Crystal; Symmetry; System; Theory; Remark; Result
amorphous indium gallium zinc oxide with an atomic ratio of In:Ga:Zn = 5:1:3; -; "O atom (neighbours Ga at 1.85 Å (which has 5 O), In at 2.12 Å (5 O), In at 2.12 Å (4 O); 3.27 Å from the defect) at an O vacancy (charge +1; the missing O was bonded to 3 In and 1 Zn; nearest metals In at 1.9 Å, In at 2.1 Å, In at 2.7 Å, Zn at 2.7 Å and In at 3.6 Å)"; HSE06 on r2SCAN geometries; "a learned potential made the glass; it may ionize in a larger cell; this form is never the stable one in HSE06"; "s contribution to the local spin moment in the PAW sphere 0.005 electrons; on-site p spin magnetisation within the PAW radius 0.052 electrons"
Si; Fd3̄m, No. 227; silicon interstitial at the 90° Shockley partial, Burgers vector 1/6⟨112⟩, line along ⟨110⟩, glide plane (111), core structure: glide set, with the double-period reconstruction, one defect per 15.4 Å of line; HSE06 on r2SCAN geometries; not checked against measurements; "thermodynamically stable defect charge state at the core, midgap Fermi level 0.00 e; most stable charge state in the bulk with the Fermi level at mid-gap 2 e; Fermi level above the bulk VBM at which the defect at the core changes between charge states +1 and 0 0.53 eV; Fermi level above the bulk VBM at which the defect at the core changes between charge states 0 and -1 0.79 eV; charge transition level ε(+2/+1) in the bulk, relative to the VBM 0.70 eV; charge transition level ε(+1/0) in the bulk, relative to the VBM 0.76 eV"
gas-phase dissociation InEtCl2⁻ → InEtCl⁻ + Cl; -; -; ωB97M-V//ωB97X-D3(BJ); not checked against measurements; energy of dissociation at 0 K 3.50 eV
a-InGaZnO₄ (low density, 4.75 g/cc); -; "O atom (bonded to 1 In and 2 Zn; 2.72 Å from the defect) at an O vacancy holding one H (charge +1; as H on metal; the missing O was bonded to 2 Ga and 1 Zn; nearest metals Zn at 2.0 Å, Ga at 2.5 Å, Ga at 3.3 Å, In at 3.6 Å and In at 3.7 Å)"; LAK on r2SCAN geometries; "such values missed their lab check; a learned potential made the glass; includes a lasting rearrangement of the glass"; ¹⁷O quadrupole coupling constant (C_Q) 4.88 MHz
clean W(110); -; "reaction HfCl4 → HfCl3* + Cl* at a full inhibitor layer of 1-hexyne (bound by BuCCH → C6H9* + ½ H2; 5.4 per nm²), less one molecule per cell,, 10 Pa gas pressure, 1.48 nm² cell"; transition-state theory on optB88-vdW//r2SCAN+rVV10; "not checked against measurements; from a constrained structure, not a true saddle; the top may be a constrained point on the way into the layer; with estimated vibrations"; "k_B T² d ln k/dT for the reaction from the adsorbed state at 250 °C 1.37 eV; log10 of the first-order rate constant for reaction of the adsorbed species, in s⁻¹, at 250 °C -1.1; log10(forward TOF / s⁻¹) at 250 °C, without the back reaction -9.8"
Cu₂O; Pn3̄m, No. 224; Hᵢ-Na_Cu, charge state 0, C1 symmetry, close to Cs; PBEsol at r2SCAN's lattice; -; ⟨d(H–Cu)⟩ over 3 Cu neighbors of the defect H 1.772 Å
amorphous indium gallium zinc oxide with an atomic ratio of In:Ga:Zn = 4:1:1; -; "Zn atom (bonded to 4 O; to 5 O without the defect; 2.59 Å from the defect) at an O vacancy (charge +2; the missing O was bonded to 3 In and 1 Zn; nearest metals In at 2.4 Å, In at 2.6 Å, Zn at 2.6 Å, In at 2.7 Å and In at 3.3 Å)"; r²SCAN; "not checked against measurements; a learned potential made the glass; without the cell's charged background, about 0.2 eV higher per unit of positive charge; with the core hole its sign may differ"; "Zn 1s binding energy shift without final-state effects, relative to the Zn average in the defect-free film 0.65 eV; initial-state Zn 1s core-level shift (CLS) from the same atom's binding energy in the pristine structure 0.13 eV"
erbium-doped AlN, hexagonal BN-like polymorph with planarity enforced, 8.33% cation-site doping; -; fully relaxed Al₄₄Er₄N₄₈ supercell, one special quasi-random structure; r2SCAN+rVV10; -; "cell volume per cation 20.52 Å³; c/a ratio 1.265"
gaseous Sb(SiH3); -; name: (silyl)antimony; B2GP-PLYP-D3(BJ)//ωB97X-D3(BJ); not checked against measurements; "IE_v 8.34 eV; adiabatic ionization potential 8.20 eV; vertical electron affinity EA_v 1.48 eV; EA_adiab 1.57 eV; anion vertical electron detachment energy (VEDE) 1.66 eV"
SiGe (F-43m) at a substitutional N doping level of 7.3×10²⁰ cm⁻³ (Si-site dopant fraction x = 3.12%); -; ordered alloy, neutral dopants in a periodic supercell, undoped r2SCAN lattice parameters, without SOC; LAK on r2SCAN geometries; not checked against measurements; calculated band gap E_g of the undoped host 1.112 eV
bare Pt(111); -; "reaction Hf(NMe2)4 → Hf(NMe2)3* + NMe2* (Hf(NMe2)4 = tetrakis(dimethylamido)hafnium) at a full inhibitor layer of butanethiol (bound by BuSH → C4H9S* + ½ H2; 5.4 per nm²), less one molecule per cell,, 1.67 nm² cell, gas at 10 Pa"; transition-state theory on rev-vdW-DF2//r2SCAN+rVV10; "not checked against measurements; a surface atom is drawn up, over an unknown barrier; an unconfirmed saddle; the inhibitors move aside, over an unknown barrier; the product can fall back, so it assumes a further step that takes 1 s; with estimated vibrations"; "log10 of net reaction events per site per second at 150 °C, disregarding competing reactions -40.0; log10 of net reaction events per site per second at 250 °C, disregarding competing reactions -35.9; log10 of net reaction events per site per second at 350 °C, disregarding competing reactions -33.0"
bare monoclinic WO₃(001) substrate; -; ordered monolayer of the amine C12H27N (R-NH2 → RNH2*, R = dodecyl), packing density 1.84 molecules/nm², 1 per supercell; optB88-vdW on rev-vdW-DF2 geometries; not checked against measurements; reaction energy per molecule relative to the uncoated surface and gas-phase molecules (negative = favorable) -2.83 eV
alpha-SnO; P4/nmm; Cr on Sn's site; HSE06; -; "closest chromium–oxygen distance, charge state 0 1.99 Å; Cr dopant offset from the lattice site at q = 0 0.73 Å"
monoclinic HfO₂; -; Hᵢ-C_O, at the O site with 3 Hf neighbors (average distance 2.08 Å), spin moment 0 μB in the +1 charge state and 1 μB in the 0 charge state; HISS; "it has rearranged away from the named sites; a lower electronic state was found; one charge is never the lowest (negative U); from an extrapolated curve; such values missed their lab check"; E(q = 0, R_eq of q = +1) − E(q = 0, R_eq of q = 0) 3.80 eV
amorphous Al2O3 with 7.2 OH per nm²; -; full inhibitor layer of bis(dimethylamino)dimethylsilane (bound by SiMe2(NMe2)2 + H* → SiC4H12N* + C2H7N), 1.11 nm² cell, 1.8 molecules per nm²; r2SCAN+rVV10; "one patch of a glass that a learned potential made; the full layer is bonded otherwise than a lone molecule; the slab has a lower form"; "average Si-O bond length to the surface 1.65 Å; mean net Bader charge of the largest adsorbed fragment per molecule 0.86 e; Δμ per cell vs. the uninhibited surface (positive for positive end outward) 0.11 e Å"
Nb₄N₃; I4/mmm, No. 139; Ru impurity, chemical potentials bounded by the elemental phases or spontaneous vacancy formation, competing compounds not considered; RPBE on r2SCAN geometries; the same calculation in r2SCAN missed its lab check; "Nb-rich equilibrium activation enthalpy of diffusion via V_Nb, with its most stable site as the zero of energy 4.30 eV; activation energy for Nb-vacancy-mediated diffusion at equilibrium under N-rich conditions, referenced to the most stable site 2.93 eV"